r²SCAN gives Ti9Be4C9 (space group R-3m) an elastic shear modulus of 202 GPa and a Young modulus of 473 GPa.
HSEsol predicts that Ag15Cd8ZnGe7BSe32 (space group P1) has a heat of formation of -0.36 eV per atom.
r²SCAN gives ScZr4N5 (space group I4/m) a net magnetic moment μ of 0.00 Bohr magnetons per atom.
r²SCAN predicts that Cs8LiZn10AsS16 (space group P1) has an atomic volume of 26.3 Å3/atom.
r²SCAN predicts that Bi8Ge3O18 (space group Cc) has a ρ_calc of 8.31 g/cm^3, an E_hull (compound itself excluded from the hull) of 28 meV per atom and a cohesion energy of 4.27 eV per atom.
r²SCAN predicts that WFeGe (space group F-43m) (remark: with spin-orbit coupling) has an E_hull (compound itself excluded from the hull) of 93 meV per atom.
r²SCAN+rVV10 gives NaBi2 (space group P-421m) a net magnetic moment μ of 0.00 Bohr magnetons per atom.
r²SCAN gives the (001) surface of Rh3In2Al (space group P2/m) a r²SCAN adsorption energy E_ads of molecularly adsorbed H2 of -0.15 eV.
r²SCAN predicts that a neutral Sc vacancy in Y4Sc3S8 (space group I4/mmm) has a total magnetic moment change ΔM upon vacancy formation of 0.00 μB.
GGA-PBEsol gives the (110) surface of Cu24Al7Sn (space group Fm-3m) an E_surf of 1.54 J/m².
derived from HSE06, and from the study of self-trapping (r²SCAN, with the carrier's self-interaction removed) gives PbTeO3 (space group P41) a calculated bandgap minus the depth of the self-trapped hole (STH) level of 2.40 eV.
r²SCAN predicts that NiCu2Au5 (space group P4/mmm) has a compression modulus of 162 GPa.